Computed values

- Li3MgZn2Sb3 (Imm2): r²SCAN with spin-orbit coupling αR (CBM, r2SCAN) 0.05 eV Å, valley splitting energy at the top of the valence band with the r2SCAN meta-GGA 0.000 meV